Formula	Symmetry	Case	Functional	Remark	Result
Sc2PdAg	P4/mmm	(110) surface, 11.7 Å film	DFT-LDA	doubtful: the k-mesh, or the interpolation on it, may be too coarse	mean density of states in a window of roughly ±0.2 eV centred on EF 0.889 states/eV per atom
C2Mo3N2Zr	C2/m	(010) slab, 7.4 Å thick layer	r2SCAN+SOC	-	mean density of states in a window of roughly ±0.2 eV centred on EF 0.437 states/eV per atom
FeCo2Ni2	R-3m	-	r2SCAN meta-GGA	-	mean density of states in a window of roughly ±0.2 eV centred on EF 0.804 states/eV per atom; electron spin polarization in an energy window around EF -67.04 %; maximum site-projected spin moment 2.879 μ_B
Ge2MnNiY	I-4m2	(100) slab, 8.0 Å thick layer	DFT-LDA	-	mean density of states in a window of roughly ±0.2 eV centred on EF 0.926 states/eV per atom; electron spin polarization in an energy window around EF -13.64 %; maximum site-projected spin moment 3.343 μ_B
PPd4	I4_1/a	(001) slab, 11.1 Å thick layer	r2SCAN meta-GGA	-	mean density of states in a window of roughly ±0.2 eV centred on EF 0.439 states/eV per atom
Al2MoTi	Imm2	(010) slab, 6.3 Å thick layer	r2SCAN meta-GGA	doubtful: the average over energy may be far from the value at the Fermi level itself, and can even change the other way	mean density of states in a window of roughly ±0.2 eV centred on EF 0.713 states/eV per atom
RuTi3	Immm	-	GGA-PBEsol	-	mean density of states in a window of roughly ±0.2 eV centred on EF 1.095 states/eV per atom; Fermi velocity averaged over the Fermi surface 2.766 10⁵ m/s
Sc4Y	I4/m	(110) slab, 20.7 Å thick layer	GGA-PBEsol	-	mean density of states in a window of roughly ±0.2 eV centred on EF 1.825 states/eV per atom
HfN3Y2	P-3m1	(10-10) slab, 8.6 Å thick layer	r2SCAN+SOC	-	mean density of states in a window of roughly ±0.2 eV centred on EF 0.296 states/eV per atom
NiGe	P4/nmm	-	GGA-PBEsol	-	mean density of states in a window of roughly ±0.2 eV centred on EF 0.318 states/eV per atom; Fermi velocity averaged over the Fermi surface 6.070 10⁵ m/s
NbW2Ge2Si4	I4mm	(110) surface, 4.6 Å film	BLYP	-	mean density of states in a window of roughly ±0.2 eV centred on EF 0.588 states/eV per atom
BaAuSn	P-6m2	(11-20) surface, 9.8 Å film	SG4	-	mean density of states in a window of roughly ±0.2 eV centred on EF 0.589 states/eV per atom
MnFe4Al3	P4/mmm	(110) surface, 6.0 Å film	GGA-PBEsol	-	mean density of states in a window of roughly ±0.2 eV centred on EF 1.303 states/eV per atom; electron spin polarization in an energy window around EF -30.20 %; maximum site-projected spin moment 1.942 μ_B
Ag3AuMg	Cmcm	(010) slab, 10.4 Å thick layer	GGA-PBEsol	-	mean density of states in a window of roughly ±0.2 eV centred on EF 0.289 states/eV per atom
Ti5TaRu6	Immm	(001) surface, 13.0 Å film	HSE06 hybrid DFT	-	mean density of states in a window of roughly ±0.2 eV centred on EF 0.420 states/eV per atom
Nb2CSe2	R-3m	sheet, 3 layers	r2SCAN+rVV10	-	mean density of states in a window of roughly ±0.2 eV centred on EF 0.231 states/eV per atom